SnZnCu2SSe3 in P1, In_Sn defect, substituted fraction x = 1/4; DFT (r2SCAN); substitution energy: -0.6 eV
C14 Laves phase Tc2Sc, Mg_Sc defect, substituted fraction x = 1/12; PET-MAD-S 1.6 (machine-learned potential); substitution energy: 1.2 eV
chalcopyrite CuInSe2 in I-42d, Pt substituting for Cu, 1 in 8; DFT-PBEsol (remark: doubtful: it includes the strain energy of another functional's geometry); substitution energy: 1.5 eV
Ge5SSe3Te in R3m, Ga_Ge defect (next to 3 S), substituted fraction x = 1/20; DFT (LDA); substitution energy: -0.3 eV